First-principles data

| Crystal | System | Functional | Remark | Change in ionisation energy from the bare film (from the bulk band edge, mean of both faces) [eV] |
|---|---|---|---|---|
| unsupported 6-cation-layer HfO2 (010) slab cleaved from the antipolar Pbca phase | indices for (a, b, c) = (10.0, 5.2, 5.0) Å, substitutional NH on O sites, 2 per 50 Å² on each side | r2SCAN+rVV10 | not checked against measurements; the bare film is only metastable; sensitive to the arrangement of H | -1.34 |
| a free-standing (111) film of 5 cation layers cut from polar orthorhombic (Pca21) ZrO2 | polar axis c, with 4 × (O added as a peroxide) on each face per 46 Å² cell | one-shot HSE06 on r2SCAN+rVV10 orbitals and geometries | not checked against measurements | 0.59 |